Crystal & System & Method & Remark & Bond dissociation energy at 0 K [eV] \\
\hline
gas-phase dissociation PMe2 → PMe + CH3 & - & r²SCAN-D4//ωB97X-D3(BJ) & not checked against measurements & 2.72 \\
the gas-phase dissociation PhPO3H2 → C6H6O3P (SMILES [O]P(=O)(O)c1ccccc1) + H & parent molecule: phenylphosphonic acid & ωB97M-V//ωB97X-D3(BJ) & not checked against measurements & 4.85 \\
the gas-phase dissociation TaCl4(OEt) → TaCl3(OEt) + Cl & - & B2GP-PLYP-D3(BJ)//ωB97X-D3(BJ) & not checked against measurements & 4.01 \\
reaction CdCl$_2$(g) → CdCl(g) + Cl(g) & - & B2GP-PLYP-D3(BJ)//ωB97X-D3(BJ) & not checked against measurements & 3.80 \\
gas-phase dissociation Hf(NMe2)3(NEtMe) → Hf(NMe2)3 + NEtMe & - & r²SCAN-D4//ωB97X-D3(BJ) & not checked against measurements & 3.84 \\
gas-phase dissociation TiEtCl2 → TiCl2 + C2H5 & - & r²SCAN-D4//ωB97X-D3(BJ) & not checked against measurements & 2.38 \\
gas-phase dissociation GaCl(NEt2) → Ga(NEt2) + Cl & - & r²SCAN-D4//ωB97X-D3(BJ) & not checked against measurements & 2.67 \\
the gas-phase dissociation CH3F → CH2F + H & - & ωB97M-V//ωB97X-D3(BJ) & not checked against measurements & 4.27 \\
gas-phase dissociation InMe2(SMe) → InMe2 + SMe & - & PBE0-D3(BJ)//ωB97X-D3(BJ) & not checked against measurements & 3.06 \\
gas-phase dissociation GeMe3(iPr) → GeMe3 + iPr & - & r²SCAN-D4//ωB97X-D3(BJ) & not checked against measurements & 2.82 \\
reaction GeHBr(g) → GeH(g) + Br(g) & - & ωB97M-V//ωB97X-D3(BJ) & not checked against measurements & 3.37 \\
gas-phase dissociation BMeCl → BCl + CH3 & - & r²SCAN-D4//ωB97X-D3(BJ) & not checked against measurements & 2.99 \\